First-principles data

- tetragonal Nb2MnPd (P4/mmm): PET-OMat-S (machine-learned potential) bulk modulus 184 GPa
- orthorhombic Sr2Zn3 (Cmce): PET-MAD-S 1.6 (machine-learned potential) bulk modulus 34 GPa
- monoclinic Hg2Zn2S3Se (Cm): DFT-HSE06 bulk modulus 63 GPa
- tetragonal CuHg2AlSe4 (I-4): MACE-MPA-0 (machine-learned potential) bulk modulus 49 GPa